{"formula": "tetragonal P42/nmc HfO₂ with Sc substituting 6.25% of the cation sites and charge-compensating vacancies on 1.56% of the O sites", "case": "clamped to the polar phase's (001) plane at 0% biaxial strain, in its own lowest orientation, one quasi-random Hf30Sc2O63 cell", "xc": "DFT-PBEsol", "remark": "the same calculation in r2SCAN+rVV10 missed its lab check; the tetragonal cell is distorted, and is tetragonal only on average", "⟨ε^S⟩, static relative permittivity": 28.8, "static relative permittivity perpendicular to the film plane, strain held fixed, 4-fold axis lying in the plane": 33.5, "ε_min^S (static, smallest principal value)": 20.1, "middle principal static relative permittivity at fixed strain": 32.5, "largest principal static relative permittivity ε^S": 33.7}
{"formula": "perovskite SrTiO3 with 1 La for Sr and 1 Al for Ti in 4 formula units", "case": "lowest arrangement found, (110) film at +2% biaxial strain, space group P1, pseudocubic axes a ≤ b, single domain at 0 K and fixed strain", "xc": "DFT-PBEsol", "remark": "the same calculation in r2SCAN+rVV10 missed its lab check; functionals disagree on how polar it is; for one orientation of the dopants; the cell is polar, so this may be a frozen ferroelectric's response; omits the quantum motion that keeps real SrTiO3 non-polar", "isotropic average of the static dielectric tensor": 124, "static k value in the film thickness direction": 89.2, "a-axis static dielectric constant": 138, "static dielectric tensor component εbb": 94.4, "static permittivity εc": 141}